DFT results

Q: What does r²SCAN give for orthorhombic Co2NiSi6 (Cmmm) (remark: doubtful: it includes the strain energy of another functional's geometry)?
A: The formation energy is -0.42 eV per atom.

Q: What does PBEsol give for orthorhombic PdNiGe2 (Pmn21) (-1.2% uniaxial strain along [010])?
A: The lattice constant a is 3.542 Å, the lattice constant b is 5.470 Å, the lattice constant c is 5.994 Å, the density is 8.875 g/cm³, the mean distance to the nearest neighbour is 2.406 Å and the shortest distance from Ge to its first shell of neighbours is 2.394 Å.